Computed values

HSE06 predicts that a Sb interstitial in Ga2PSb (space group I-42d) has a (1−/1+) defect level above the top of the valence band of 0.78 eV and a (1−/1+) defect level below the bottom of the conduction band of 0.82 eV. r²SCAN with HSE06 band edges predicts that Mn replacing Zn in N12P6SZn4 (space group I-43m) (host decomposition products as atomic reservoirs) has a formation energy (E_F = E_g/2) of 0.01 eV. r²SCAN with HSE06 band edges gives Mn replacing Ga in Ga4O15Sr6Y2 (space group C2) (4c site at fractional coordinates (0.01, 0.51, 0.23), growth optimized for forming this defect) (remark: further charges may be stable) a formation energy (E_F = E_g/2) of 1.00 eV. r²SCAN with HSE06 band edges gives a Hf-on-Ti antisite in Hf3O8Ti (space group I-42m) (optimal growth conditions for forming the defect) (remark: further charges may be stable) a formation energy (E_F = E_g/2) of 0.42 eV. r²SCAN+SOC predicts that CoFe2Ni8 (space group C2/m) has a MCA constant of 0.078 MJ/m³, a MAE of 0.0053 meV per magnetic atom, a μ₀H_a of 0.15 T, a magnetic hardness parameter κ of 0.23 and a theoretical limit of the magnetic energy product (BH)_max of 140 kJ/m³. r²SCAN+SOC gives Ni9Si2Zn (space group P4/mmm) a MCA constant of -0.019 MJ/m³ and a MAE of -0.0030 meV per magnetic atom. r²SCAN with HSE06 band edges gives Br on O's site in K2(OH)Br (space group P21/m) (in the growth that favours it most) a charge-state +1 formation energy (E_F at the VB maximum) of 0.38 eV. evGW0 predicts that rutile TiO2 (space group P42/mnm) (on the r2SCAN structure) has a calculated minimum direct band gap of 3.57 eV. In experiments on it, the smallest direct gap is 3.2 eV (rutile). r2SCAN predicts that Ga4Mg4Sr5 (space group I4/m) has a principal EFG component V_zz at the Ga site of 2.75 ×10²¹ V/m² and a η_Q(Ga) of 0.34. GW (G₀W₀@r²SCAN) predicts that CaTi2O5 (space group Pbam) has a calculated band gap of 4.46 eV. HSE06 gives a vacant P site in As3In4P (space group P-43m) a (1+/3+) defect level above the top of the valence band of 0.17 eV, a (1+/3+) defect level below the bottom of the conduction band of 0.49 eV, a (0/1+) defect level above the top of the valence band of 0.65 eV and a (0/1+) defect level below the bottom of the conduction band of 0.00 eV. r2SCAN predicts that BaCaMg2Rh (space group P4/mmm) has a η_Q(Mg) of 0.14.